Q: What does r²SCAN+rVV10 give for cubic GaN(110) covered by monoclinic Ga₂O₃(100)?
A: The W_sep is 1.81 J m⁻², the shortest interatomic distance across the interface is 1.84 Å and the interface dipole potential is -0.17 eV.

Q: What does r²SCAN+rVV10 give for tetragonal CuInS₂(110) covered by cubic La₂Hf₂O₇(110)?
A: The W_sep is 0.74 J m⁻², the shortest interatomic distance across the interface is 2.09 Å and the interface dipole potential is -1.78 eV.

Task: estimate the r²SCAN+rVV10 result for brownmillerite Ca₂Al₂O₅(010) covered by cubic HfO₂(110).
Answer: W_sep 2.18 J m⁻², shortest interatomic distance across the interface 1.76 Å and interface dipole potential -0.49 eV

Q: What does r²SCAN+rVV10 give for Pbam Ru5Si3(010) on R-3m As(0001)?
A: The W_sep is 2.01 J m⁻², the shortest interatomic distance across the interface is 2.35 Å and the work function difference (film minus the substrate) is 0.28 eV.

Q: What does r²SCAN+rVV10 give for hexagonal Ti₂AlC(0001) covered by tetragonal Zr₅Te₄(110)?
A: The W_sep is 2.36 J m⁻², the shortest interatomic distance across the interface is 2.75 Å and the work function difference (film minus the substrate) is -1.18 eV.

Q: What does r²SCAN+rVV10 give for orthorhombic Si₂N₂O(010) covered by hexagonal WN(0001) (remark: this method failed a lab check: work of separation)?
A: The W_sep is 3.30 J m⁻².

Q: What does r²SCAN+rVV10 give for chalcopyrite MgGeP₂(110) covered by orthorhombic SrCaSn(001)?
A: The W_sep is 1.27 J m⁻², the shortest interatomic distance across the interface is 2.68 Å and the interface dipole potential is -1.45 eV.

Task: estimate the r²SCAN+rVV10 result for cubic Pd₃Sn(111) covered by hexagonal Tc(0001).
Answer: W_sep 3.96 J m⁻², shortest interatomic distance across the interface 2.75 Å and work function difference (film minus the substrate) -0.09 eV